First-principles data

Calculations on LiCuSe in P63/mmc with r2SCAN (remark: without LO-TO splitting) yield a highest zone-center phonon of 337 cm-1.
With HSE06, we obtain for Sr2GeS3 in C2/c a formation energy of -1.58 eV/atom.
With TM, we obtain for YCr₂Si₂ in I4/mmm (-2% biaxial strain in the (001) plane) a density of states within about 0.2 eV of the Fermi level of 0.425 states/eV per atom, a largest spin moment on one atom of 2.084 μB, an energy relative to the unstrained cell of 9.466 meV/atom and a mean in-plane stress, positive in tension of -4.952 GPa.
With PBEsol, we obtain for MgCd₅S₃Te₃ in P3m1 (on the lattice of MgHg5S3Te3) a shear modulus (Hill average) of 14.28 GPa, a Young's modulus (Hill average) of 38.64 GPa, an elastic constant C11 of 63.03 GPa, an elastic constant C12 of 35.69 GPa, an elastic constant C13 of 30.53 GPa and an elastic constant C33 of 75.52 GPa.
Calculations on Cu₂AuTe₆ in P3̄1m with PET-OMat-S (machine-learned potential) yield a formation energy of -0.03 eV/atom.
Calculations on TiV₂CrN₄ in Imma (Imma order with 46% unlike pairs) with PBEsol yield a density of states within about 0.4 eV of the Fermi level of 0.683 states/eV per atom, a spin polarisation near the Fermi level of 21.14 %, a largest spin moment on one atom of 2.010 μB and an energy relative to the P2/m order of 0.480 meV/atom.
With HSE06, we obtain for ordered Mg₀.₂₅Hg₀.₇₅S₀.₅Se₀.₅ in R3̄m (on the lattice of MgPb3S2Se2) a calculated band gap of 0.00 eV.
With vdW-DF-C09, we obtain for Sr₄TiCoO₈ in Cmmm (at 12 GPa) a calculated band gap of 0.00 eV.
With r2SCAN, we obtain for InGa3Al4Sb8 in R3m a formation energy of -0.23 eV/atom.
Calculations on EuCu₂Al in R3̄m with PBEsol yield an elastic constant C13 of 29.97 GPa, an elastic constant C33 of 69.95 GPa, an elastic constant C44 of 20.38 GPa, a largest spin moment on one atom of 6.724 μB, a Poisson's ratio (Hill average) of 0.272 and a longitudinal speed of sound in a polycrystal of 3.979 km/s.
With r2SCAN, we obtain for Os₄FeGa₅ in P4/mmm (+1.6% biaxial strain in the (110) plane, other dimensions held) a density of states within about 0.2 eV of the Fermi level of 0.675 states/eV per atom, a spin polarisation near the Fermi level of -15.01 % and a largest spin moment on one atom of 2.352 μB.
With rev-vdW-DF2, we obtain for ordered SnS₀.₂SeTe₀.₈ in P3m1 (+1% biaxial strain in the (0001) plane) a density of states within about 0.4 eV of the Fermi level of 0.401 states/eV per atom, an energy relative to the unstrained cell of 1.218 meV/atom and a mean in-plane stress, positive in tension of 0.731 GPa.
Calculations on Pd₅Ni in C2/m with PET-OMat-S (machine-learned potential) yield a bulk modulus of 160 GPa.
With GLLB-SC, we obtain for CaTiPb₂O₆ in P4mm (+0.75% biaxial strain in the (001) plane) an electron effective mass of 0.41 m_e.
With PET-OMat-S (machine-learned potential), we obtain for ordered Mg₂AgAu₂In₀.₅Ga₀.₅ in P2/m a volume of 18.4 Å³/atom.
Calculations on ordered PbBeS₁.₅Se₀.₅ in R3m with evGW@r²SCAN yield a calculated smallest direct gap of 2.786 eV.